{"compound": "MnFeCo3Ni2Pd", "space_group": "P-1", "method": "r2SCAN meta-GGA", "magnetic moment [μ_B/atom]": 1.74}
{"compound": "YNiSiN", "space_group": "P4/nmm", "system": "(100) surface, 3.6 Å film", "method": "r2SCAN meta-GGA", "DOS within ~0.2 eV of E_F [states/eV per atom]": 0.264}
{"compound": "LaSF", "space_group": "P6_3/mmc", "system": "neutral Vac_{S}, 24-site supercell", "method": "EV93", "total magnetic moment per cell [μ_B]": 0.004, "maximum atom-resolved spin moment [μ_B]": 0.001}
{"compound": "indium aluminum nitride (In3AlN4)", "space_group": "Pc", "system": "O_{N} (site 4 of 4), substituted fraction x = 1/16", "method": "r2SCAN meta-GGA", "length of lattice vector a [Å]": 5.575, "cell parameter along the b axis [Å]": 6.894, "c lattice constant [Å]": 5.915, "average distance from the impurity site to the 4 nearest atoms [Å]": 2.188, "volume change per atom [%]": 0.638}
{"compound": "Ge7C", "space_group": "Imm2", "system": "neutral C_{Ge} (site 2 of 7), in the carbon-rich limit, using a cell of 32 atoms", "method": "r2SCAN meta-GGA", "energy of formation [eV]": 2.54}
{"compound": "Sb2S2Te", "space_group": "R3m", "method": "rVV10", "bulk modulus B_0 [GPa]": 40}
{"compound": "vanadium gold sulfide (V2AuS4)", "space_group": "Imm2", "system": "(110) slab, 6.1 Å thin film", "method": "r2SCAN meta-GGA", "work function Φ [eV]": 5.00}
{"compound": "yttrium molybdenum copper oxide (YMo4Cu3O12)", "space_group": "Im-3", "method": "HSE03", "computed VBM–CBM gap [eV]": 0.00}
{"compound": "Sr-Mg-Ga compound Sr3Mg3Ga8", "space_group": "C2/m", "system": "neutral Vac_{Sr} (site 1 of 2), 28-site supercell", "method": "DFT-LDA", "DOS within ~0.4 eV of E_F [states/eV per atom]": 0.323}
{"compound": "Fe-Co-Ni compound Fe5CoNi4", "space_group": "P4/m", "method": "DFT (PBEsol)", "lowest optical-branch frequency at the BZ center (negative for an imaginary mode) [cm-1]": 173.3}
{"compound": "Ru-Ir-Co compound Ru2Ir3Co2", "space_group": "C2/m", "system": "(100) slab, 4.3 Å thin film", "method": "HSE06 hybrid DFT", "computed VBM–CBM gap [eV]": 0.00}
{"compound": "SiGe", "space_group": "Pmmn", "system": "Ga_{Si}, substituted fraction x = 1/16", "method": "r2SCAN meta-GGA", "length of lattice vector a [Å]": 3.897, "cell parameter along the b axis [Å]": 6.488, "c lattice constant [Å]": 6.787, "average distance from the impurity site to the 4 nearest atoms [Å]": 2.407, "volume change per atom [%]": 0.388}
{"compound": "K2AgVS4", "space_group": "C2/c", "system": "neutral V-on-Ag antisite, 32-atom cell, from the pure elements", "method": "PET-OMAD-S (machine-learned potential)", "energy of formation [eV]": -1.18}
{"compound": "Ti3MoS4Se2Te2", "space_group": "Cm", "method": "vdW-DF", "DOS within ~0.4 eV of E_F [states/eV per atom]": 0.581, "spin polarization near the Fermi level [%]": 1.05, "maximum atom-resolved spin moment [μ_B]": 0.854}
{"compound": "ScAlO3 perovskite", "system": "Li_{Al}, substituted fraction x = 1/8", "method": "DFT (PBEsol)", "remark": "doubtful: the moment doesn't fit the electron count, so bands are partly filled on this k-mesh", "total magnetic moment per cell [μ_B]": 1.264, "maximum atom-resolved spin moment [μ_B]": 0.145}
{"compound": "titanium chloride (TiCl2)", "space_group": "Fmm2", "method": "PBEsol+DMFT", "largest persistent d-electron local moment in the paramagnet [μ_B]": 0.056, "max. instantaneous d moment [μ_B]": 1.547}